Computed values

Rb3GaH6 (space group Fm-3m, no. 225); DFT (PBEsol); electron effective mass m* 0.33 m_0
ordered Rb0.5K0.5Ba0.5Sr0.5Br3 (space group R3, no. 146); MS-PBEl; electron effective mass m* 0.42 m_0